First-principles data

crystal & symmetry & system & functional & remark & result \\
\hline
orthorhombic In4GaB2As7 & Imm2, No. 44 & - & LDA & doubtful: it includes the strain energy of another functional's geometry & ΔH_f 0.0 eV/atom \\
hexagonal LuAu2 & P6/mmm, No. 191 & uniaxial [0001] strain of +2.4% & vdW-DF-cx & without LO-TO splitting & highest optical phonon frequency at Γ 169 cm^-1 \\
PbZrF6 & Cmme & - & PBEsol & doubtful: two programs disagree under PBEsol & k (193 nm) 0.441 \\
orthorhombic PbCd2SnSe4 & Fmmm, No. 69 & - & PET-OMAD-S (machine-learned potential) & - & B_0 58 GPa \\
rhombohedral Sc2FeCo3 & R-3m, No. 166 & - & PBEsol & without LO-TO splitting & highest optical phonon frequency at Γ 341 cm^-1 \\
tetragonal Mg2TiO4 & I4/mmm, No. 139 & - & PBEsol & - & theoretical electronic band gap 1.5 eV \\
rhombohedral BiAlO3 & R3c & - & r²SCAN & - & electron effective mass m* 0.38 mₑ \\
tetragonal Pb4SnSeTe4 & I4/mmm, No. 139 & - & r²SCAN & - & volume 34 Å³/atom \\